Computed values

* SrBi4ZnO12 in P21/m: r²SCAN+rVV10 total magnetic moment per atom 0.00 μB/atom
* Fe2Cr(12-31) surface in P-3m1: DFT-r2SCAN surface energy σ 2.52 J/m^2
* CsCl-type RbBr in Pm-3m: DFT-PBEsol shear modulus μ 10 GPa, E 25 GPa [measured: RbBr (Fm-3m): Young's modulus 17 GPa (polycrystal, 298 K); RbBr (rock salt, Fm-3m): shear modulus 6.46 GPa (single crystal, 295 K, Hill average of single-crystal constants, ultrasonic pulse)]
* AlPdBa in P2_13: DFT-r2SCAN ΔHf -0.64 eV per atom